Calculations on Ge2IrSi21O48 (C2) with r2SCAN meta-GGA (remark: the magnetic order is undecided) yield a largest atomic moment of 0.39 μB, a magnetisation of 0.01 T and a lead of parallel spins over the best other order of 0.0 meV per magnetic atom.